[HSE06 on r²SCAN geometries] amorphous InGaZnO4, In atom (bonded to 5 O; to 6 O without the defect; 2.81 Å from the defect) at an O vacancy holding one H (charge -1; as H on metal; the missing O was bonded to 1 In, 1 Ga and 1 Zn; nearest metals In at 1.5 Å, Ga at 1.6 Å, Ga at 2.6 Å, Ga at 3.5 Å and Ga at 3.6 Å) (remark: such values missed their lab check, which had only other elements; a learned potential made the glass; the structure isn't a minimum in HSE06; metals trap two of the electrons, and in HSE06 such forms are almost never as stable as charge +1): C_Q (e²qQ/h) of ¹¹⁵In = 327 MHz
[DFT (r2SCAN)] amorphous In-Zn-O with In:Zn = 1:3, O atom (bonded to 1 In and 2 Zn; to 2 In and 2 Zn without the defect; 2.83 Å from the defect) at an O vacancy (charge +2; the missing O was bonded to 4 Zn; nearest metals Zn at 2.4 Å, Zn at 2.5 Å, Zn at 2.6 Å, Zn at 2.6 Å and Zn at 3.3 Å) (remark: such values missed their lab check; a learned potential made the glass; includes a lasting rearrangement of the glass): ¹⁷O quadrupole coupling C_Q (eQV_zz/h) = 3.53 MHz, η (EFG) = 0.46